Calculated properties

We ran HSE06 on r2SCAN geometries on an In atom (bonded to 5 O; 3.88 Å from the defect) at an O vacancy holding one H (charge +1; as H on metal; the missing O was bonded to 1 In, 1 Ga and 1 Zn; nearest metals Zn at 1.9 Å, In at 2.2 Å, Zn at 2.7 Å, Ga at 2.9 Å and In at 3.2 Å) in underdense amorphous InGaZnO<sub>4</sub> of density 5.24 g/cm³ (remark: such values missed their lab check, which had only other elements; a learned potential made the glass) and found that its ¹¹⁵In quadrupolar coupling constant C_Q is 372 MHz.